Relaxed structures from a DFT study of Ru on Al's site in Al7BN8 (Cm)

They can include metastable forms and reference structures, such as a clean host or a free molecule. Learned potentials proposed many of the starting structures, and made any amorphous part.

A periodic cell (Al41B6N48Ru, charge -4, net moment 1 μB), relaxed in HSE06 with forces of up to 0.11 eV/Å left:
96
Lattice="9.7657 0 0.0055 4.8829 -9.1373 0.0027 -0.0177 0 -10.5579" pbc="T T T"
Al 9.878 -9.117 -10.527
Al 5.058 -6.092 -10.526
Al 9.681 -6.121 -10.495
N 12.905 -6.061 -10.537
N 7.985 -3.061 -10.494
Al 9.849 -3.076 -10.526
Al 4.874 -3.038 -10.537
Al 2.482 -1.46 -9.729
N 10.366 -1.516 -9.663
N 5.3 -7.646 -9.641
N 10.484 -7.626 -9.626
Al 12.357 -7.583 -9.635
Al 7.383 -4.699 -9.563
Al 2.479 -4.606 -9.634
N 10.376 -4.591 -9.619
N 5.469 -4.523 -9.626
Al 7.364 -1.556 -9.648
N 5.493 -1.537 -9.621
Ru 7.67 -7.266 -9.349
Al 4.982 -7.567 -7.877
Al 9.739 -7.598 -7.863
Al 4.969 -4.558 -7.85
Al 9.745 -4.598 -7.866
Al 9.793 -1.557 -7.895
N 2.995 -1.418 -7.871
N 3.039 -4.68 -7.788
N 7.902 -1.558 -7.808
Al 4.938 -1.458 -7.85
N 12.805 -7.435 -7.739
N 7.868 -4.229 -7.705
B 2.334 -0.04 -7.417
N 7.944 -7.987 -7.297
Al 7.402 -6.123 -7.166
N 0.804 -0.043 -7.079
Al 12.254 -9.081 -6.958
N 5.533 -6.064 -6.975
N 10.605 -6.082 -6.996
B 12.218 -6.094 -6.995
N 10.405 -3.054 -7.006
Al 2.475 -3.043 -6.992
N 5.662 -2.989 -7.001
B 7.343 -2.983 -6.995
N 10.42 -9.118 -6.939
N 12.768 -6.068 -5.381
N 7.868 -2.968 -5.409
Al 5.086 -9.132 -5.273
Al 4.897 -6.065 -5.28
Al 9.889 -6.077 -5.264
N 8.02 -6.037 -5.31
N 3.121 -3.024 -5.255
Al 5.005 -3.001 -5.252
Al 9.758 -3.042 -5.285
Al 9.745 -9.112 -5.193
N 12.947 -9.11 -5.24
N 3.113 -0.019 -4.769
N 5.506 -7.564 -4.372
Al 12.298 -7.617 -4.351
N 5.495 -4.556 -4.369
Al 2.509 -4.533 -4.364
Al 7.384 -4.543 -4.444
N 10.402 -4.529 -4.358
N 10.437 -7.589 -4.338
Al 7.407 -7.519 -4.343
N 10.37 -1.559 -4.343
N 5.552 -1.502 -4.323
Al 7.411 -1.462 -4.341
Al 2.495 -1.59 -4.24
N 7.944 -4.558 -2.659
Al 4.972 -7.609 -2.587
Al 9.84 -7.573 -2.572
Al 9.831 -4.578 -2.573
Al 4.972 -4.543 -2.58
Al 4.944 -1.524 -2.562
Al 9.846 -1.514 -2.559
N 12.829 -7.733 -2.511
N 7.92 -7.375 -2.511
N 3.056 -4.458 -2.529
N 7.935 -1.372 -2.492
N 3.026 -1.752 -2.439
N 5.692 -6.073 -1.768
B 7.368 -6.083 -1.752
N 5.572 -9.127 -1.746
Al 7.417 -9.083 -1.725
N 10.605 -9.124 -1.741
N 10.445 -6.081 -1.692
Al 12.277 -6.087 -1.685
Al 7.399 -3.054 -1.678
N 10.589 -3.052 -1.716
B 2.479 -3.033 -1.677
N 5.553 -3.034 -1.7
B 7.355 -0.011 -1.706
N 7.904 -5.852 -0.41
N 7.885 -0.024 -0.161
N 2.988 -3.075 -0.115
N 3.196 -0.069 -0.07
Al 4.916 -9.131 -0.013

A periodic cell (Al41B6N48Ru, charge -5), relaxed in HSE06 with forces of up to 0.13 eV/Å left:
96
Lattice="9.7657 0 0.0055 4.8829 -9.1373 0.0027 -0.0177 0 -10.5579" pbc="T T T"
Al 9.917 -9.086 -10.508
Al 5.097 -6.095 -10.513
N 7.986 -3.069 -10.49
Al 9.849 -3.101 -10.522
Al 4.865 -3.033 -10.536
Al 9.661 -6.204 -10.405
Al 7.357 -1.562 -9.655
N 10.378 -1.534 -9.665
Al 2.495 -1.445 -9.729
N 5.074 -7.694 -9.648
N 10.679 -7.66 -9.638
Al 12.541 -7.594 -9.649
Al 2.481 -4.609 -9.637
N 10.385 -4.603 -9.619
N 5.465 -4.506 -9.619
N 5.489 -1.54 -9.621
Al 7.378 -4.712 -9.548
Ru 7.631 -7.197 -9.314
Al 9.717 -7.568 -7.976
Al 5.016 -7.552 -7.859
Al 9.739 -4.614 -7.875
Al 9.789 -1.555 -7.899
N 2.992 -1.412 -7.867
Al 4.938 -1.444 -7.851
N 3.044 -4.663 -7.789
Al 4.967 -4.545 -7.847
N 7.901 -1.535 -7.815
N 12.838 -7.407 -7.692
N 7.869 -4.203 -7.696
B 2.327 -0.032 -7.408
N 7.927 -7.98 -7.286
Al 7.398 -6.111 -7.175
N 0.799 -0.049 -7.071
N 10.407 -9.094 -6.959
Al 12.241 -9.049 -6.971
N 10.616 -6.08 -6.999
B 12.216 -6.103 -6.996
N 5.53 -6.037 -6.952
N 10.399 -3.053 -7.007
Al 2.469 -3.039 -6.996
N 5.659 -2.974 -6.996
B 7.341 -2.972 -6.992
N 12.763 -6.059 -5.351
N 7.864 -2.961 -5.408
Al 5.073 -9.131 -5.273
Al 4.886 -6.058 -5.267
Al 9.888 -6.082 -5.277
N 8.017 -6.03 -5.309
N 3.113 -3.024 -5.254
Al 4.996 -2.998 -5.251
Al 9.755 -3.047 -5.287
Al 9.738 -9.099 -5.217
N 12.934 -9.108 -5.242
N 3.109 -0.02 -4.778
N 5.506 -7.565 -4.373
Al 7.408 -7.519 -4.35
Al 2.497 -4.529 -4.353
N 5.493 -4.549 -4.36
Al 7.383 -4.539 -4.443
N 10.392 -4.532 -4.353
Al 7.399 -1.46 -4.35
N 10.431 -7.588 -4.338
Al 12.292 -7.614 -4.345
N 10.369 -1.56 -4.35
N 5.541 -1.494 -4.331
Al 2.493 -1.586 -4.241
N 7.941 -4.561 -2.662
Al 4.969 -7.614 -2.586
Al 9.842 -7.576 -2.567
Al 9.825 -4.598 -2.557
Al 4.963 -4.548 -2.571
Al 4.942 -1.525 -2.564
Al 9.843 -1.527 -2.568
N 12.831 -7.733 -2.515
N 7.92 -7.382 -2.517
N 3.047 -4.452 -2.524
N 7.932 -1.393 -2.513
N 3.025 -1.751 -2.441
N 5.694 -6.082 -1.772
N 0.7 -0.001 -1.762
N 5.723 0.001 -1.753
Al 7.43 -9.079 -1.713
B 7.366 -6.087 -1.748
N 10.432 -6.096 -1.668
Al 12.264 -6.092 -1.671
Al 7.4 -3.067 -1.673
N 10.584 -3.058 -1.718
B 2.477 -3.036 -1.675
N 5.551 -3.037 -1.699
B 7.354 -0.044 -1.707
N 7.889 -5.844 -0.417
N 7.899 -0.088 -0.215
N 2.984 -3.062 -0.117
N 3.225 -0.051 -0.062
N 12.96 -6.02 -0.002
Al 9.784 -0.05 -0.04

A periodic cell (Al41B6N48Ru, charge -4, net moment 1 μB), relaxed in DD-RSH-CAM with forces of up to 0.14 eV/Å left:
96
Lattice="9.7657 0 0.0055 4.8829 -9.1373 0.0027 -0.0177 0 -10.5579" pbc="T T T"
Al 9.879 -9.119 -10.529
Al 5.046 -6.093 -10.526
Al 9.69 -6.115 -10.501
N 12.895 -6.055 -10.538
N 7.986 -3.054 -10.498
Al 9.848 -3.072 -10.526
Al 4.876 -3.039 -10.539
Al 2.482 -1.462 -9.73
N 10.365 -1.514 -9.664
N 5.275 -7.643 -9.64
N 10.48 -7.627 -9.631
Al 12.357 -7.581 -9.639
Al 7.383 -4.692 -9.568
Al 2.475 -4.601 -9.635
N 10.373 -4.585 -9.62
N 5.468 -4.525 -9.627
Al 7.362 -1.555 -9.648
N 5.492 -1.538 -9.62
Ru 7.694 -7.254 -9.35
Al 4.973 -7.568 -7.877
Al 9.738 -7.595 -7.864
Al 4.969 -4.56 -7.852
Al 9.741 -4.604 -7.867
Al 9.793 -1.557 -7.895
N 2.99 -1.422 -7.867
N 3.038 -4.678 -7.79
N 7.902 -1.555 -7.81
Al 4.936 -1.459 -7.848
N 12.801 -7.437 -7.737
N 7.865 -4.227 -7.706
B 2.331 -0.045 -7.403
N 7.939 -7.992 -7.31
Al 7.401 -6.126 -7.163
N 0.801 -0.047 -7.076
Al 12.25 -9.083 -6.957
N 5.532 -6.067 -6.978
N 10.607 -6.081 -6.993
B 12.219 -6.096 -6.991
N 10.402 -3.057 -7.009
Al 2.471 -3.046 -6.989
N 5.658 -2.99 -7.002
B 7.343 -2.986 -6.994
N 10.417 -9.118 -6.939
N 12.775 -6.069 -5.375
N 7.872 -2.971 -5.405
Al 5.079 -9.134 -5.272
Al 4.903 -6.068 -5.28
Al 9.89 -6.078 -5.263
N 8.02 -6.042 -5.306
N 3.12 -3.024 -5.253
Al 5.004 -3.004 -5.252
Al 9.762 -3.042 -5.286
Al 9.748 -9.113 -5.188
N 12.943 -9.111 -5.239
N 3.122 -0.019 -4.755
N 5.509 -7.569 -4.371
Al 12.297 -7.618 -4.351
N 5.498 -4.558 -4.371
Al 2.509 -4.533 -4.364
Al 7.387 -4.546 -4.442
N 10.403 -4.529 -4.361
N 10.438 -7.587 -4.337
Al 7.409 -7.525 -4.338
N 10.373 -1.557 -4.344
N 5.554 -1.506 -4.324
Al 7.41 -1.465 -4.343
Al 2.497 -1.586 -4.239
N 7.947 -4.554 -2.659
Al 4.974 -7.607 -2.585
Al 9.841 -7.572 -2.572
Al 9.834 -4.573 -2.577
Al 4.976 -4.545 -2.58
Al 4.945 -1.527 -2.565
Al 9.848 -1.512 -2.56
N 12.832 -7.729 -2.513
N 7.92 -7.376 -2.508
N 3.061 -4.46 -2.531
N 7.937 -1.375 -2.496
N 3.027 -1.752 -2.442
N 5.692 -6.073 -1.763
N 5.57 -9.127 -1.745
Al 7.416 -9.083 -1.718
N 10.605 -9.126 -1.744
B 7.375 -6.083 -1.747
N 10.448 -6.077 -1.699
Al 12.277 -6.085 -1.688
Al 7.4 -3.053 -1.681
B 2.482 -3.029 -1.678
N 5.555 -3.035 -1.701
N 10.588 -3.049 -1.715
B 7.354 -0.012 -1.706
N 7.915 -5.842 -0.412
N 7.883 -0.024 -0.162
N 2.991 -3.075 -0.115
N 3.198 -0.072 -0.067
Al 4.913 -9.127 -0.012
